{"compound": "O8P2SrV", "space_group": "C2/m", "system": "neutral v_Sr, relative to the pure elements, supercell of 48 atoms", "method": "DFT-HSE06", "remark": "doubtful: it includes the strain energy of another functional's geometry", "defect formation energy [eV]": 10.53}
{"compound": "ZrMoN2", "space_group": "P-6m2", "system": "P substituting for N (next to 3 Mo and 2 Zr), 1 in 16", "method": "DFT-r2SCAN", "a-axis length [Å]": 3.666, "cell parameter along the c axis [Å]": 4.546, "average nearest-neighbor distance at the 5-coordinate dopant site [Å]": 2.377, "relative change in volume per atom [%]": 3.249}